Calculated properties

With HSE, we obtain for a Ti_{Si} center in amorphous Na₂₂.₂₂Si₂₂.₂₂O₅₅.₅₆ (at.%) (remark: this method missed its lab check; a learned potential made the glass; HSE06 spreads holes too much in silica; often inside a band) a standard deviation of the vertical 0 → -1 trap level above the valence band edge, taken over sites of 0.07 eV.

With HSE, we obtain for a Mg_{Ti} center in amorphous Ti₃₃.₃₃O₆₆.₆₇ (at.%) (remark: this method failed its lab check; a learned potential made the glass) a std. dev. of the 0/-1 charge transition level (above VBM, over sites) of 0.24 eV, a std. dev. of the -1/-2 charge transition level (above VBM, over sites) of 0.08 eV and a std. dev. of the 0/-2 charge transition level (above VBM, over sites) of 0.12 eV.

Calculations on amorphous (ZrO₂)₀.₅₈₁(Bi₂O₃)₀.₁₆₃(TiO₂)₀.₂₅₆ with r2SCAN+rVV10 (remark: a learned potential made the glass) yield a Cahill-Pohl minimum thermal conductivity at 300 K of 0.85 W/m·K, a high-temperature limit of the Cahill-Pohl minimum thermal conductivity of 0.94 W/m·K, a longitudinal wave velocity of 4.66 km s⁻¹ and a transverse sound velocity vt of 2.47 km s⁻¹.

Calculations on amorphous Ga₁₈As₆Te₇₆ with r2SCAN+rVV10 (remark: a learned potential made the glass; its conductivities tend to be high) yield a Cahill-Pohl minimum thermal conductivity at 300 K of 0.24 W/m·K, a high-temperature limit of the Cahill-Pohl minimum thermal conductivity of 0.25 W/m·K, a longitudinal wave velocity of 2.26 km s⁻¹ and a transverse sound velocity vt of 1.23 km s⁻¹.

With r²SCAN, we obtain for amorphous Fe₈₆Hf₈C₆ (remark: a learned potential made the glass) a harmonic vibrational heat capacity per unit mass at 100 K of 0.213 J/(g K), a harmonic vibrational heat capacity per unit mass at 150 K of 0.286 J/(g K), a harmonic vibrational heat capacity per unit mass at 200 K of 0.325 J/(g K), a harmonic vibrational heat capacity per unit mass at 250 K of 0.347 J/(g K), a harmonic vibrational heat capacity per unit mass at 300 K of 0.360 J/(g K) and a harmonic vibrational heat capacity per unit mass at 400 K of 0.375 J/(g K).

Calculations on amorphous (SiO₂)₀.₄₅₉(ZrO₂)₀.₃₆₅(Ta₂O₅)₀.₁₇₆ with r2SCAN+rVV10 (remark: a learned potential made the glass; this method failed its lab check; its conductivities tend to be low) yield a thermal conductivity (Allen-Feldman, 600 K) of 0.829 W/m·K.

Calculations on amorphous Al73Si16Ti11 oxide with r2SCAN+rVV10 (remark: a learned potential made the glass; this method failed its lab check; its conductivities tend to be low) yield a thermal conductivity (Allen-Feldman, 100 K) of 0.511 W/m·K, a thermal conductivity (Allen-Feldman, 150 K) of 0.787 W/m·K, a thermal conductivity (Allen-Feldman, 200 K) of 0.996 W/m·K, a thermal conductivity (Allen-Feldman, 250 K) of 1.15 W/m·K, a thermal conductivity (Allen-Feldman, 400 K) of 1.41 W/m·K and a thermal conductivity (Allen-Feldman, 500 K) of 1.50 W/m·K.

With r2SCAN with HSE06's shift, we obtain for amorphous (HfO₂)₀.₆₅₅(Al₂O₃)₀.₂₁₂(MgO)₀.₁₃₃ (remark: a learned potential made the glass) a theoretical Tauc gap of 5.763 eV and a refractive index at 633 nm of 1.927.

With r2SCAN+rVV10, we obtain for amorphous P₅Te₄₉Se₄₆ (remark: a learned potential made the glass) a harmonic vibrational heat capacity per unit mass at 500 K of 0.245 J/(g K) and a harmonic vibrational heat capacity per unit mass at 600 K of 0.246 J/(g K).

Calculations on amorphous B47Al33Si20 oxynitride with 45% N with r2SCAN+rVV10 (remark: a learned potential made the glass) yield a harmonic vibrational heat capacity per unit mass at 100 K of 0.235 J/(g K), a harmonic vibrational heat capacity per unit mass at 150 K of 0.400 J/(g K), a harmonic vibrational heat capacity per unit mass at 200 K of 0.552 J/(g K), a harmonic vibrational heat capacity per unit mass at 250 K of 0.684 J/(g K), a harmonic vibrational heat capacity per unit mass at 300 K of 0.798 J/(g K) and a harmonic vibrational heat capacity per unit mass at 400 K of 0.973 J/(g K).

With r2SCAN+rVV10, we obtain for amorphous Si58Ca16Ti15B11 oxide (remark: a learned potential made the glass; the cells have voids; this method failed its lab check; its conductivities tend to be low) a κ at 300 K in the Allen-Feldman model of 0.805 W/m·K and a thermal diffusivity (300 K) of 0.439 mm²/s.

With r2SCAN+rVV10, we obtain for amorphous Hf₀.₈₂Sc₀.₁₂Si₀.₀₆O₁.₁₈₁N₀.₅₀₆ (remark: a learned potential made the glass) a high-frequency relative permittivity (ε∞) of 5.23 and an εs of 24.4.